DFT results

A Zn atom (bonded to 5 O; to 4 O without the defect; 3.83 Å from the defect) at interstitial H (charge +1; as a hydroxyl; nearest metals Zn at 2.4 Å, Zn at 2.4 Å, In at 2.6 Å, Zn at 2.7 Å and In at 2.9 Å) in amorphous InGaZnO4 quenched at 3 K/ps was studied in HSE06 on r2SCAN geometries (remark: such values missed their lab check; a learned potential made the glass), where its ⁶⁷Zn quadrupolar coupling constant C_Q equals -23.3 MHz.

Within rev-vdW-DF2//r2SCAN+rVV10, the reaction [C6H4N3]* + HfCp(NMe2)3 → NMe2* + [C6H4N3]Hf(C5H5)(NMe2)2 (HfCp(NMe2)3 = (cyclopentadienyl)tris(dimethylamido)hafnium) at a full inhibitor layer of benzotriazole (bound by benzotriazole + OH* → C6H4N3* + H2O; 2.1 per nm²) on amorphous SiO2 surface bearing 4.1 OH groups per nm² (1.45 nm² surface unit cell) (remark: not checked against measurements; an unconfirmed saddle; one patch of a glass that a learned potential made; the slab has a lower form) is found to have a transition-state energy referenced to the reactants at infinite separation of 0.30 eV and an activation barrier relative to the adsorbed state of 1.20 eV.